At the ωB97M-V without VV10//ωB97X-D3(BJ) level, gaseous InMe(OMe)2 (name: dimethoxo(methyl)indium) (remark: not checked against measurements) shows a mean static electronic polarisability of 12.3 Å³. At the r2SCAN+rVV10 level, P42/nmc Ge:ZrO2 (12.5% Ge on the cation sublattice, dopants filling adjacent (100) cation planes in sequence, indexed in the polar-phase cell) (Zr28Ge4O64 supercell, cell shape and volume relaxed to zero stress) shows a mean qB(Ge) of 2.50 e, a mean qB(Zr) of 2.70 e and a mean qB(O) of -1.33 e. At the r2SCAN-D4//ωB97X-D3(BJ) level, the gas-phase dissociation SiH2MeCl → SiH2Me + Cl (remark: not checked against measurements) shows a BDE at 0 K of 4.69 eV. According to DFT-PBEsol, the band of the O-H stretch of hydrogen-bonded OH bonded to Si (the 3rd highest in wavenumber of 3 such; one mode per cell) at the reacting site before the step O-H* + HfCl4 → O-HfCl3* + HCl on a-SiO2 surface at a coverage of 4.1 OH/nm² (A_cell = 1.5 nm²) (remark: not checked against measurements; one small patch, and a learned potential made the glass; rough, from few k-points) has an infrared intensity per cell, sum of the two in-plane polarizations of 2700 km/mol.